Calculations on the band of the antisymmetric Si-H stretch of SiH3 bonded to Ge (2 modes per cell) at the reacting site after the step SiH3CH3(g) → SiH3* + CH3* (at neighbouring atoms of two dimers in one row (bare Ge and bare Ge)) on otherwise H-covered Si(001)-2×1 (2.4 nm² cell) with r2SCAN+rVV10 (remark: not checked against measurements; this method's intensities are noisy on Si and Ge, and weak ones by twofold or more; the product may have lower forms) yield an absolute IR intensity A per cell (E-field perpendicular to the surface) of 11 km/mol.
Calculations on the band of the wag of NH2 bonded to Hf and Si (the lower in wavenumber of 2 such; one mode per cell) at the reacting site after the step N-H* + HfCl4 → N-HfCl3* + HCl on α-cristobalite SiO2(101) at a coverage of 4.9 NH2 nm⁻² (1.6 nm² cell) with PBEsol (remark: not checked against measurements; one of several forms of this termination; the product may have lower forms; rough, from few k-points) yield an infrared intensity per cell, sum of the two in-plane polarizations of 36 km/mol.
Calculations on the band of the Si-N stretch of NH2 bonded to Hf and Si (mixed with the motion of the slab's own bonds; 4 modes per cell) at the reacting site before the step N-HfCl3* + NH3 → N-HfCl2(NH2)* + HCl (earlier: HfCl4 binds at N-H and loses Cl as HCl) on β-Si3N4(0001) with 6.0 NH2 and 6.0 NH per nm² (1.5 nm² cell) with PBEsol (remark: not checked against measurements) yield an absolute IR intensity A per cell (E-field perpendicular to the surface) of 120 km/mol.